{"compound": "orthorhombic Ta₂HfC", "space_group": "#65", "system": "+1% [100] uniaxial strain", "method": "DFT (LDA)", "near-Fermi-level density of states (DOS, window half-width ≈ 0.2 eV) [states/eV per atom]": 0.510, "average Fermi velocity [10⁵ m/s]": 4.087}
{"compound": "tetragonal SnCuPd₂", "space_group": "#123", "system": "at a pressure of 6 GPa", "method": "DFT (LDA)", "near-Fermi-level density of states (DOS, window half-width ≈ 0.2 eV) [states/eV per atom]": 0.386, "average Fermi velocity [10⁵ m/s]": 6.992}
{"compound": "tetragonal Al₅NiCoRu₃", "space_group": "#99", "system": "at a pressure of 8 GPa", "method": "DFT-PBEsol", "near-Fermi-level density of states (DOS, window half-width ≈ 0.2 eV) [states/eV per atom]": 0.543}
{"compound": "rhombohedral Ta₄B₃P", "space_group": "#166", "system": "lattice fixed to that of Ta₄C₃P", "method": "r2SCAN+SOC", "near-Fermi-level density of states (DOS, window half-width ≈ 0.2 eV) [states/eV per atom]": 0.320}